Formula & Space group & Method & Magnetic moment [μB per atom] \\
\hline
LiLa2SbO6 & P21/c & HSE06 & 0.0 \\